compound & space group & theory & net magnetic moment [μB/atom] \\
\hline
CsRb2RuF6 & Pmmn & DFT-r2SCAN & 0.1 \\
MnTcO4F & C2/m, No. 12 & r2SCAN+U & 0.0 \\
Ta12O29(AsO4) & C2, No. 5 & DFT-r2SCAN & 0.0 \\
HfCrC & P-62m, No. 189 & DFT-r2SCAN & 0.5 \\